Simulation summary

formula; symmetry; case; method; remark; result
rhombohedral NbSeSH; R3m; under uniaxial strain of -4.5% in the [11-20] direction, other dimensions fixed; DFT-LDA; doubtful; electron effective mass 0.58 m_e
tetragonal Li2EuGeS4; I-42m; (100) biaxial strain, ε∥ = +1.5%, ε⊥ = 0; M05-2X; -; net magnetic moment μ 0.88 Bohr magnetons per atom